Simulation summary

We ran PET-OMAD-S (machine-learned potential) on tetragonal Be$_2$RuPt (P4/mmm) (strained +1.2% in shear between [100] and [001]) (remark: without LO-TO splitting) and found that its top zone-centre optical mode is 501 cm^-1.
We ran PET-OMAD-S+D3(BJ) (machine-learned potential) on orthorhombic AlOCl (Pmmn) and found that its compression modulus is 58 GPa.
When orthorhombic Y$_2$Sc$_4$AlN$_7$ (Imm2) is calculated with DFT (PBE), the mean atomic volume is 12.1 Å³ per atom.
When MoCrSb4 (P2) (-3% biaxial strain in the (010) plane, other dimensions held) is calculated with DFT (PBE), the average nearest-neighbor distance is 2.658 Å, the shortest Cr–X distance (X in the first shell) is 2.651 Å and the maximum distance from Cr to its first-shell neighbors is 2.662 Å.
When monoclinic HfGeSi$_2$O$_8$ (Pm) is calculated with PET-OMAD-S+D3(BJ) (machine-learned potential), the lowest ω$_{opt}$(Γ) (< 0 if imaginary) is 124.0 cm^-1.
When hexagonal BN (strained +1.12% in shear between [1$\bar{1}$00] and [11$\bar{2}$0]) is calculated with PBE0@PBE, the computed band gap is 5.52 eV. In experiments on unstrained BN (hexagonal, P63/mmc), the band gap is 6.4 eV (approximate).
We ran DFT (r2SCAN) on NiSc2O4 (I4/mmm) and found that its mean atomic volume is 10.8 Å³ per atom.
We ran DFT (PBEsol) on Na3Li3Cl4I2 (P2/m) and found that its m$_e$* is 0.40 mₑ.
We ran DFT (PBEsol) on YPtSb (F-43m) (-1% biaxial strain in the (001) plane) and found that its reciprocal of the direction-averaged inverse hole effective mass is 0.107 mₑ, its strain-induced change in total energy is 2.814 meV atom⁻¹ and its mean in-plane normal stress in the tension-positive convention is -1.969 GPa.
When monoclinic TaNbO$_5$ (P2$_1$/m) (strained +2.25% in shear between [100] and [010]) is calculated with DFT (PBEsol), the average nearest-neighbor distance is 1.888 Å, the shortest Ta–X distance (X in the first shell) is 1.875 Å and the maximum distance from Ta to its first-shell neighbors is 2.193 Å.
We ran DFT (PBEsol) on hexagonal ZnSe (P6$_4$22) (remark: doubtful) and found that its reciprocal of the direction-averaged inverse hole effective mass is 0.380 mₑ. Measurements on ZnSe (F-43m) find a hole mass of 0.6 m_e (density-of-states).
When tetragonal ordered InP$_{0.5}$As$_{0.5}$ (P$\bar{4}$m2) is calculated with GFN1-xTB (tight binding), the mean atomic volume is 27.2 Å³ per atom.
We ran hybrid DFT (HSE06) on BaSr2Ti3O9 (P-3m1) (-1% biaxial strain in the (11-20) plane) and found that its computed band gap is 3.31 eV.
When trigonal YScO$_3$ (P3m1) is calculated with DFT (PBEsol), the total (electronic + ionic) dielectric constant is 21.7. In experiments on YScO3 (amorphous), the static permittivity is 17 (film).
We ran DFT (PBE) on monoclinic Ti$_3$IrSi$_4$ (Pm) and found that its DOS near E$_F$ (about ±0.2 eV) is 0.552 states/eV per atom.
We ran SevenNet-l3i5 (machine-learned potential) on trigonal AuGaSe$_2$ (P3m1) and found that its lowest ω$_{opt}$(Γ) (< 0 if imaginary) is 17.08 cm^-1.
When trigonal AlGa$_2$N$_3$ (P$\bar{3}$m1) is calculated with DFT (r2SCAN), the mean atomic volume is 9.0 Å³ per atom.
We ran PET-OMat-S+D3(BJ) (machine-learned potential) on Al8Te2Se3S3 (P3m1) and found that its compression modulus is 31 GPa.
We ran DFT (PBE) on tetragonal Ca2O6RuSn (No. 123) and found that its mean atomic volume is 12.7 Å³ per atom.
We ran DFT-LDA on CrN (I4/mmm) (+2.25% shear strain between [110] and [001]) and found that its largest atomic spin magnetic moment is 1.917 μ_B. Experiment gives unstrained CrN (phase not stated) an ordered moment of 2.4 μB (for Cr, 77 K).
We ran DFT (r2SCAN) on W2C (P-31m) (-2.25% biaxial strain in the (0001) plane) and found that its mean atomic volume is 12.3 Å³ per atom.
When tetragonal Li$_4$SrSe$_2$Br$_2$ (P4/mmm) ([110] axis strained uniaxially by -0.75%) is calculated with PW91, the m$_e$* is 0.61 mₑ.
When tetragonal PdO (P42/mmc) is calculated with PET-MAD-S 1.6+D3(BJ) (machine-learned potential), the lowest ω$_{opt}$(Γ) (< 0 if imaginary) is 161.7 cm^-1.
When Ge3N4 (P31c) (-2.4% biaxial strain in the (0001) plane) is calculated with DFT (PBE), the lattice strain perpendicular to the (0001) planes is 1.575 %.